Simulation summary

* cubic PdNiTi6 (Pm-3, #200): GGA-PBEsol net magnetic moment μ 0.0 μB per atom
* rhombohedral Be4Mg3P4H2 (R-3m, #166): r²SCAN net magnetic moment μ 0.0 μB per atom
* cubic V2Cu5CaO12 (Pn-3, #201): r²SCAN mass density 5.63 g/cm3, formation energy with respect to competing phases 79 meV/atom, cohesion energy 4.83 eV per atom, electronic DOS g(EF) 0.23 per eV per atom
* tetragonal ReCu3Sr4O12 (I4/mmm, #139): r²SCAN+U E_f -1.9 eV per atom